Computed values

Cs2Te4O9 (I-42d) by DFT-r2SCAN -> cell volume per atom 20.0 A^3/atom
(010) PdAg2Se surface (Cmcm, #63) by RPBE -> surface energy 0.07 J/m2
LiSb2Te4 (R-3m, #166) by r2SCAN+rVV10 -> interlayer sliding barrier 1.61 meV/Å^2, energy barrier for interlayer sliding at the more resistant gap if two exist 1.61 meV/Å^2
YInS3 (Pnma, #62) by DFT-r2SCAN -> modulus of rigidity 37 GPa, Young's modulus 97 GPa